{"compound": "NbV2O6", "space_group": "Pc", "method": "r²SCAN+U", "magnetization M [Bohr magnetons per atom]": 0.33}
{"compound": "Au2ZrOSe4", "space_group": "P63/mmc", "method": "r²SCAN+rVV10", "magnetization M [Bohr magnetons per atom]": 0.00}